DFT results

compound & case & method & remark & result \\
\hline
gas-phase reaction MoOF4 + Si(NH2)(OSiH3)3 → MoO(NHSi(OSiH3)3)F3 + HF & second reactant: a molecular model of an amino group on oxide; surface modeled: silicon oxynitride & PBE0-D3(BJ)//ωB97X-D3(BJ) & not checked against measurements; the new group bends back onto the metal, which a surface may not allow & heat of reaction ΔH at 298 K 9.9 kJ mol⁻¹ \\
gas-phase reaction InEt3 + H2S → InEt2(SH) + C2H6 & - & CCSD(T)//PBE0-D3(BJ) & not checked against measurements & heat of reaction at 298 K (ΔH, negative if exothermic) -136.4 kJ mol⁻¹ \\
the gas-phase reaction RuO4 + Si(OH)3(Si(OH)3) → RuO2(OSi(OH)3)2 & second reactant: a molecular model of an oxygen vacancy, which is an Si-Si bond; surface modeled: silica & PBE0-D3(BJ)//ωB97X-D3(BJ) & not checked against measurements & heat of reaction ΔH at 298 K -470.3 kJ mol⁻¹ \\
gas-phase formation of Nb(HCOO)I₄ and HI from NbI₅ and HCOOH by protonolysis & - & r²SCAN-D4//ωB97X-D3(BJ) & the same calculation in ωB97M-V missed its lab check on transition metals' reaction enthalpies & heat of reaction ΔH at 298 K -17.0 kJ mol⁻¹ \\
the gas-phase reaction MoO2Br2 → MoOBr2 + O & - & rev-vdW-DF2//PBE0-D3(BJ) & not checked against measurements & ΔH_rxn at 298 K 672.8 kJ mol⁻¹ \\
the gas-phase reaction TiEtCl3 → TiHCl3 + C2H4 & - & CCSD(T)//PBE0-D3(BJ) & not checked against measurements & heat of reaction at 298 K (ΔH, negative if exothermic) 149.3 kJ mol⁻¹ \\
gas-phase reaction TeH(NHMe) → TeH2 + HN=CH2 & - & PBE0-D3(BJ) & not checked against measurements & heat of reaction at 298 K (ΔH, negative if exothermic) 63.0 kJ mol⁻¹; reaction entropy ΔSr (298 K, 1 bar) 146 J/(mol K) \\
gas-phase reaction Al(C2H5)F2 → Al(CH2)F2 + CH3 & - & r²SCAN+rVV10//PBE0-D3(BJ) & not checked against measurements & ΔH_rxn at 298 K 316.6 kJ mol⁻¹ \\
the gas-phase reaction SiCl3(CH2CH2CH3) + SiH(OSiH3)3 → SiHCl2(CH2CH2CH3) + SiCl(OSiH3)3 & second reactant: a molecular model of a hydride; surface modeled: silica & PBE0-D3(BJ)//ωB97X-D3(BJ) & not checked against measurements & heat of reaction ΔH at 298 K -5.8 kJ mol⁻¹ \\
the gas-phase reaction Co(MeCp)2 + NH3 → Co(MeCp)(NH2) + MeCpH & - & ωB97M(2)//PBE0-D3(BJ) & not checked against measurements; far from the other functionals; a ground state's spin is unsure & heat of reaction at 298 K (ΔH, negative if exothermic) 261.2 kJ mol⁻¹ \\
gas-phase reaction MoOCl4 + SiF(OSiH3)3 → MoOCl3F + SiCl(OSiH3)3 & second reactant: a molecular model of a fluoride; surface modeled: silica & PW6B95-D3(BJ)//ωB97X-D3(BJ) & not checked against measurements & heat of reaction ΔH at 298 K 43.9 kJ mol⁻¹ \\
gas-phase reaction cyclo[CH2CH2CH2CH2CH2CH2CHCH] → cyclo[CH2CH2CH2CH2CHCHCHCH] + H2 & - & RPBE//PBE0-D3(BJ) & not checked against measurements & ΔH_rxn at 298 K 67.9 kJ mol⁻¹ \\
gas-phase reaction Hf(CH3O)3Cp + SiH(OSiH3)3 → Hf(Si(OSiH3)3)(CH3O)2Cp + CH3OH & second reactant: a molecular model of a hydride; surface modeled: silica & ωB97M-V//ωB97X-D3(BJ) & not checked against measurements & heat of reaction ΔH at 298 K 145.9 kJ mol⁻¹; ΔG of reaction at 100 °C and 1 bar 157.9 kJ mol⁻¹; ΔG of reaction at 200 °C and 1 bar 160.7 kJ mol⁻¹; ΔG of reaction at 300 °C and 1 bar 163.5 kJ mol⁻¹; ΔG of reaction at 400 °C and 1 bar 166.2 kJ mol⁻¹ \\
gas-phase reaction Ge(iPr-amd)2 + H2O → Ge(OH)(iPr-amd) + HiPr-amd & iPr-amd: N,N'-diisopropylacetamidinato & ωB97M-V//PBE0-D3(BJ) & not checked against measurements & heat of reaction at 298 K (ΔH, negative if exothermic) -18.3 kJ mol⁻¹; G(products) − G(reactants) at 298 K and 1 bar -43 kJ mol⁻¹; G(products) − G(reactants) at 500 K and 1 bar -60 kJ mol⁻¹; G(products) − G(reactants) at 700 K and 1 bar -76 kJ mol⁻¹ \\
gas-phase abstraction Ni(tmeda)Cl2 + OH → Ni(CH3N(CH3)CH2CHN(CH3)CH3)Cl2 + H2O & tmeda: tetramethylethylenediamine & PW6B95-D3(BJ)//ωB97X-D3(BJ) & the same calculation in ωB97M-V missed its lab check on transition metals' reaction enthalpies; spin-contaminated & heat of reaction ΔH at 298 K -137.2 kJ mol⁻¹ \\
gas-phase reaction CH3C(O)NCH2 → CH2CO + CH2NH & - & ωB97M(2)//PBE0-D3(BJ) & not checked against measurements & ΔH_rxn at 298 K 119.8 kJ mol⁻¹ \\
gas-phase reaction Li(OEt) → Li(OH) + C2H4 & - & PBE0-D3(BJ) & not checked against measurements & heat of reaction at 298 K (ΔH, negative if exothermic) 73.2 kJ mol⁻¹; reaction entropy ΔSr (298 K, 1 bar) 137 J/(mol K) \\
the gas-phase reaction cyclo[C(CH3)CH2CH2CH2CH2CH] → cyclo[C(CH3)CHCH2CH2CH2CH] + H & - & ωB97M(2)//PBE0-D3(BJ) & not checked against measurements & ΔH_rxn at 298 K 359.6 kJ mol⁻¹ \\
gas-phase reaction HfEt4 + H2O → HfEt3(OH) + C2H6 & - & CCSD(T)//PBE0-D3(BJ) & not checked against measurements & heat of reaction at 298 K (ΔH, negative if exothermic) -204.4 kJ mol⁻¹ \\
gas-phase reaction of RhCl(CO) with CH₄ giving the oxidative-addition product RhH(CH₃)Cl(CO) & - & ωB97M-V//ωB97X-D3(BJ) & this method missed its lab check on transition metals' reaction enthalpies & heat of reaction ΔH at 298 K -35.5 kJ mol⁻¹; ΔG of reaction at 100 °C and 1 bar 11.9 kJ mol⁻¹; ΔG of reaction at 200 °C and 1 bar 24.3 kJ mol⁻¹; ΔG of reaction at 300 °C and 1 bar 36.5 kJ mol⁻¹; ΔG of reaction at 400 °C and 1 bar 48.5 kJ mol⁻¹ \\
the gas-phase reaction Y(EtCp)3 + HF → Y(EtCp)2F + EtCpH & - & PBE0-D3(BJ) & not checked against measurements & heat of reaction at 298 K (ΔH, negative if exothermic) -47.5 kJ mol⁻¹; reaction entropy ΔSr (298 K, 1 bar) 55 J/(mol K) \\
gas-phase reaction Ru(chd)(CO)2 + Si(OOH)(OSiH3)3 → RuH(OOSi(OSiH3)3)(chd)(CO)2 & second reactant: a molecular model of a hydroperoxide; surface modeled: silica; chd: 1,3-cyclohexadiene & PBE0-D3(BJ)//ωB97X-D3(BJ) & not checked against measurements; a species has a lower, rearranged form & heat of reaction ΔH at 298 K -25.0 kJ mol⁻¹ \\
gas-phase reaction HfCl3(OiPr) → HfCl3(OH) + propene & - & ωB97M(2)//PBE0-D3(BJ) & not checked against measurements & heat of reaction at 298 K (ΔH, negative if exothermic) 83.7 kJ mol⁻¹ \\
the gas-phase insertion SnCl4 + SiH2 → Sn(SiH2Cl)Cl3 & - & PW6B95-D3(BJ)//ωB97X-D3(BJ) & - & heat of reaction ΔH at 298 K -281.4 kJ mol⁻¹ \\